Calculated properties

Within HSE06, Rh on Hf's site in monoclinic HfO2 [P21/c] (net spin 1 μB at charge -2 and 0 μB at charge -3, in a metastable form at charge -3) (remark: a lower electronic state was found; one vibration describes it poorly; the host also self-traps holes; such barriers missed their lab check, and real ones can be far lower) is found to have a hole capture barrier from Marcus theory (initial charge state -3) of 1.06 eV.